| Compound | Space group | Case | Functional | Metastable transition level above valence band (0/-1) [eV] | Metastable transition level above valence band (-1/-2) [eV] |
|---|---|---|---|---|---|
| monoclinic ordered Hf0.5Zr0.5O2 | Pc, No. 7 | (Ti_Hf + H_i) complex, long-range-ordered alloy | DFT (r2SCAN) | 3.44 | 3.43 |